Calculated properties

With r2SCAN+rVV10 shifted to the HSE06 gap, we obtain for InSb9Sr11 (Iba2, no. 45) a refractive index at 589 nm (along a) of 4.06, a refractive index at 589 nm (along b) of 4.69 and a refractive index at 589 nm (along c) of 4.03.
Calculations on PbHgIn2I4 (C2/m) with r2SCAN+rVV10 shifted to the HSE06 gap yield a refractive index at 589 nm (at 30° from c) of 3.16, a refractive index at 589 nm (at 51° from a) of 3.35 and a refractive index at 589 nm (along b) of 4.05.
Calculations on La2ZnO4 (Pnma) with r2SCAN shifted to the HSE06 gap yield a refractive index at 589 nm (along a) of 1.96, a refractive index at 589 nm (along b) of 1.96 and a refractive index at 589 nm (along c) of 1.94.
Calculations on Ra3TiTa2O9 (P-1) with r2SCAN+U shifted to the HSE06 gap yield a refractive index at 589 nm (at 14° from c) of 0.99, a refractive index at 589 nm (at 32° from a) of 1.57 and a refractive index at 589 nm (along b) of 1.78.